{"compound": "α-quartz SiO2(10-10) with 7.6 vicinal silanols per nm²", "system": "etch step (*O)3Si(OH) + HF(g) → (*O)2SiF(OH) + *OH (HF breaking the Si-O back bond), 1.31 nm² cell", "method": "r2SCAN+rVV10", "change in the cell's outward dipole (with the products adsorbed, from the surface before the step) [e Å]": -0.01}
{"compound": "GaN(10-10) with all outermost Ga and N atoms singly capped by F and H respectively", "system": "etch step *GaF + *NH + HF(g) + HF(g) → *GaF-F + *NH-H + HF(g) (HF splitting its H-F bond over GaF and NH, with a second HF as the proton's relay), periodic slab with a lateral area of 0.99 nm²", "method": "r2SCAN+rVV10", "remark": "the saddle covers only a later part of the step", "change in the cell's outward dipole (at the transition state, from the surface before the step) [e Å]": -0.04}
{"compound": "H-terminated Si(110) (one H per surface Si atom)", "system": "etch step F2(g) → F (on the site's neighbour Si) + F (on the site's own Si), with the surface's Si-Si parted (the first reaction of F2 near the Si-Si back bond of (*Si)(*SiH)SiF2; once the site has reacted with 1 HF), periodic slab with a lateral area of 1.25 nm²", "method": "r2SCAN+rVV10", "remark": "the saddle may be that of another motion", "change in the cell's outward dipole (at the transition state, from the surface before the step) [e Å]": -0.01, "Hirshfeld charge of the reacting Si atom (at the transition state) [e]": 0.29}
{"compound": "hydroxylated MgO(111), with 13.1 bridging OH per nm²", "system": "reaction O-H* + Ti(NMe2)4 → O-Ti(NMe2)3* + HNMe2 (first ligand exchange), periodic cell with a 0.91 nm² cross section", "method": "r2SCAN+rVV10", "remark": "crowded by its periodic images", "change in the cell's outward dipole (at the transition state, from the surface before the step) [e Å]": -0.60}
{"compound": "F/NH-terminated β-Si3N4(0001) (6.0 F/nm², 6.0 NH/nm²)", "system": "etch step (*N)2SiF2 + COF2(g) → (*N)SiF3 + *N(COF) (COF2 breaking the Si-N back bond; once the site has reacted with 1 HF; the site also has a dative bond to *NH2), periodic slab with a lateral area of 1.50 nm²", "method": "r2SCAN+rVV10", "change in the cell's outward dipole (at the transition state, from the surface before the step) [e Å]": -0.37, "change in the cell's outward dipole (with the products adsorbed, from the surface before the step) [e Å]": -0.40}
{"compound": "bare wurtzite ZnO(10-10)", "system": "reaction SiH2Cl2 → SiH2Cl* + Cl* (dissociative adsorption), periodic cell with a 1.34 nm² cross section", "method": "r2SCAN+rVV10", "remark": "the path is probably at a poor site", "change in the cell's outward dipole (with the products adsorbed, from the surface before the step) [e Å]": -0.09}
{"compound": "bare Cu2O(111)", "system": "etch step *Cu + *OH + HBr(g) → *Cu-Br + H2O(g) (HBr turning OH into H2O; once the site has reacted with 1 HBr), 1.24 nm² cell", "method": "r2SCAN+rVV10", "remark": "the surface is metastable, as it has a lower form", "change in the cell's outward dipole (after the step, with any gaseous product gone, from the surface before the step) [e Å]": -0.09}
{"compound": "(100) surface of Si0.5Ge0.5 whose dimers each carry OH on silicon and H on germanium, on alternate sides of the row", "system": "etch step (*Ge)(*GeH)(*Si)Si(OH) + HBr(g) → (*Ge)(*Si)SiBr(OH) + *GeH2 (HBr breaking the Si-Ge dimer bond), Si site with initial bond lengths Si–O 1.66 Å, Si–Si 2.36 Å, Si–Ge 2.40 and 2.46 Å, cleavage of the 2.46 Å bond, 1.22 nm² surface cell", "method": "r2SCAN+rVV10", "remark": "one random arrangement of the alloy", "change in the cell's outward dipole (after the step, with any gaseous product gone, from the surface before the step) [e Å]": -0.08}
{"compound": "H-covered AlN(0001)-2×2 with N adatoms", "system": "neutral As atom on N's site, periodic cell with a 1.00 nm² cross section", "method": "r2SCAN+rVV10", "remark": "includes a rearrangement of the surface", "change in the cell's outward dipole (with As in an adatom's place, from the slab with As in the sixth atomic layer) [e Å]": -0.29, "change in the cell's outward dipole (with As in the second atomic layer, from the slab with As in the sixth atomic layer) [e Å]": -0.12, "change in the cell's outward dipole (with As in the fourth atomic layer, from the slab with As in the sixth atomic layer) [e Å]": -0.01}
{"compound": "hydrogen-passivated Ge(100)-2×1 surface with one hydrogen atom on each dimer atom", "system": "etch step (*Ge)2GeF2 + HF(g) + NH3(g) → (*Ge)GeF3 + *GeH + NH3(g) (HF breaking the Ge-Ge back bond, with NH3 as the proton's relay; once the site has reacted with 1 HF), periodic slab with a lateral area of 1.28 nm²", "method": "r2SCAN+rVV10", "change in the cell's outward dipole (after the step, with any gaseous product gone, from the surface before the step) [e Å]": -0.13}
{"compound": "hydroxylated α-Al2O3(0001), with 15.3 bridging OH per nm²", "system": "reaction O-H* + (O)2TaCl3* → (O)3TaCl2* + HCl (later ligand exchange; following O-H* + TaCl5 → O-TaCl4* + HCl and then O-H* + O-TaCl4* → (O)2TaCl3* + HCl; the grafted Ta is bonded to two O and one OH of the surface), 1.37 nm² cell", "method": "r2SCAN+rVV10", "change in the cell's outward dipole (after the step, with any gaseous product gone, from the surface before the step) [e Å]": 0.02}
{"compound": "monolayer MoSe2", "system": "etch step ClF3(g) → ClF2 (near the surface, with no covalent bond to it) + F (on 1 Se), where the ClF2 is held as an anion (ClF3 breaking its Cl-F bond), periodic slab with a lateral area of 1.51 nm²", "method": "r2SCAN+rVV10", "change in the cell's outward dipole (at the transition state, from the surface before the step) [e Å]": -0.41, "change in the cell's outward dipole (with the products adsorbed, from the surface before the step) [e Å]": -1.14}
{"compound": "AlN(000-1) covered with H", "system": "reaction GeH4(g) + H* → GeH3* + H2(g) (exchange with a surface group; the molecule's Ge atom gives one of its own H atoms to the leaving group, and takes the surface's) at a surface N atom, H on 75% of the outermost-layer atoms, 1.00 nm² cell", "method": "r2SCAN+rVV10", "change in the cell's outward dipole (after the step, with any gaseous product gone, from the surface before the step) [e Å]": -0.10}
{"compound": "clean (110) facet of In0.5Ga0.5As", "system": "etch step *InCl + HCl(g) → *InCl-Cl + H (on 1 As) (HCl splitting its H-Cl bond; once the site has reacted with 1 HCl), periodic slab with a lateral area of 1.46 nm²", "method": "r2SCAN+rVV10", "remark": "the alloy is an ordered stand-in; the saddle covers only a later part of the step", "change in the cell's outward dipole (at the transition state, from the surface before the step) [e Å]": -0.01}
{"compound": "clean (110) facet of GaAs", "system": "etch step COF2(g) → COF (on 1 As) + F (on 1 Ga) (COF2 breaking its C-F bond), periodic slab with a lateral area of 1.35 nm²", "method": "r2SCAN+rVV10", "remark": "the saddle covers only a later part of the step", "change in the cell's outward dipole (at the transition state, from the surface before the step) [e Å]": -0.17}
{"compound": "(110) face of AlAs, otherwise bare", "system": "reaction H* + H* → H2(g) (recombinative desorption) at two bonded surface atoms (Al-H and As-H), periodic cell with a 1.36 nm² cross section", "method": "r2SCAN+rVV10", "change in the cell's outward dipole (at the transition state, from the surface before the step) [e Å]": 0.00, "change in the cell's outward dipole (after the step, with any gaseous product gone, from the surface before the step) [e Å]": 0.03}
{"compound": "(110) face of GaP, otherwise bare", "system": "reaction AsH2* → AsH* + H* (decomposition of an adsorbed fragment; the group's H moves to a surface P atom that is three or more bonds from its site, and its As atom bonds to a surface P atom that is three or more bonds from its site) at two bonded surface atoms (Ga-AsH2 and P-H), periodic cell with a 1.25 nm² cross section", "method": "r2SCAN+rVV10", "remark": "the saddle may be that of another motion", "change in the cell's outward dipole (at the transition state, from the surface before the step) [e Å]": -0.19}
{"compound": "InP(001)-2×4 mixed-dimer surface, clean", "system": "reaction NH3(g) → NH2* + H* (dissociative adsorption; NH2 goes to the In atom and H to the P atom) at the two atoms of one dimer (bare In and bare P), periodic cell with a 2.77 nm² cross section", "method": "r2SCAN+rVV10", "change in the cell's outward dipole (at the transition state, from the surface before the step) [e Å]": 0.22, "change in the cell's outward dipole (with the products adsorbed, from the surface before the step) [e Å]": -0.08}
{"compound": "hydroxylated m-HfO2(-111) (2.3 terminal OH nm⁻², 2.3 bridging OH nm⁻²)", "system": "reaction OH* + H2O2 → OOH* + H2O (surface group's replacement), periodic cell with a 1.31 nm² cross section", "method": "r2SCAN+rVV10", "remark": "the reference surface relaxed to a lower form; the surface rearranged as it relaxed", "change in the cell's outward dipole (after the step, with any gaseous product gone, from the surface before the step) [e Å]": 0.05}
{"compound": "TiO2(101) (anatase), bare", "system": "reaction ZrCl4 → ZrCl3* + Cl* (dissociative adsorption), periodic cell with a 1.16 nm² cross section", "method": "r2SCAN+rVV10", "change in the cell's outward dipole (with the products adsorbed, from the surface before the step) [e Å]": -0.40}